{"formula": "4H-SiC", "sg": "P63mc", "case": "Si on C's site next to interstitial F, on the quasi-cubic site of C, net spin 0 μB at charge +3 and 1 μB at charge +2", "xc": "r2SCAN", "remark": "one charge is never the lowest (negative U); the carrier changes its orbital on the way; from an extrapolated curve; such barriers missed their lab check, and real ones can be far lower", "height of the crossing point above the initial-state minimum in the configuration coordinate diagram, electron capture at q = +3 [eV]": 0.22, "Marcus barrier height for electron trapping at the defect with charge +3 [eV]": 0.09, "ΔEb for h⁺ capture (Marcus), initial charge state +2 [eV]": 0.11}